ScInAl2N4 [R3m] | GAM | volume per atom: 10.4 Å³/atom
Sc2NbSi2 [P4/mbm] | SevenNet-l3i5 (machine-learned potential) | frequency of the lowest Γ-point optical mode (negative values denote imaginary frequencies): 105.4 1/cm
C2ClNO [No. 2], at 1.5 GPa | r2SCAN+D3(BJ) (remark: without LO-TO splitting) | highest phonon wavenumber at q = 0 (without LO–TO splitting): 2308 1/cm
GaB4P5 [No. 160] | PBEsol | bulk modulus B: 137 GPa
MgZrPdAg [No. 216] | SevenNet-0 (machine-learned potential) | volume per atom: 18.4 Å³/atom
SrAg2Te2 [P-3m1] | LDA (remark: doubtful) | ε_∞ (isotropic average): 10.07 | long-wavelength index of refraction (isotropic average): 3.174
MoPt2Co [No. 123] | LDA | volume per atom: 13.6 Å³/atom
MgMn6Se5Te2 [No. 160] | PBEsol (remark: not the ground state) | net magnetic moment μ: 2.11 Bohr magnetons per atom
HgZn7S6Te2 [P3m1] | HSE06 | calculated E_gap: 0.94 eV
CsGaTe2 [No. 84] | PBEsol | ρ_calc: 3.676 g/cm³ | average nearest-neighbor distance ⟨d_NN⟩: 2.935 Å | unit-cell parameter a: 7.905 Å | c-axis length: 6.620 Å | minimum Ga–neighbor distance d_min: 2.630 Å
O1-NiO2 [No. 164] | HSE06+D3 (remark: without LO-TO splitting) | highest phonon wavenumber at q = 0 (without LO–TO splitting): 711 1/cm
YAu [No. 63] | PBEsol | frequency of the lowest Γ-point optical mode (negative values denote imaginary frequencies): 70.82 1/cm